Simulation summary

Compound & Theory & Shortest adatom–Re bond length at the saddle point of the hop with the lowest activation energy [Å] & Height above the topmost atom of the clean surface at the saddle point of the lowest-barrier hop [Å] & Bader partial charge at the lowest-barrier hop's transition state [e] & Magnitude of the adatom's Hirshfeld spin moment at the transition state of the lowest-barrier hop [μB] \\
\hline
N_1 on Re(0001) & r2SCAN+rVV10 & 1.88 & 1.21 & -1.12 & 0.00 \\